First-principles data

crystal  space group  functional  result
orthorhombic Sr<sub>4</sub>H<sub>4</sub>I<sub>3</sub>Cl  No. 25  r²SCAN+rVV10  K<sub>0</sub> 29 GPa
Ga2Al4O9  P-3c1  HSE06  calculated band gap 6.6 eV
rhombohedral NiRhH<sub>2</sub>  No. 166  r2SCAN  crystal density 9.43 g/cm3; energy above the lowest-energy combination of other phases 57 meV atom⁻¹; cohesive energy 3.65 eV per atom; density of states at the Fermi level 0.59 per eV per atom
trigonal V<sub>4</sub>Be<sub>2</sub>C<sub>5</sub>  No. 164  r2SCAN  magnetization M 0.0 μB/atom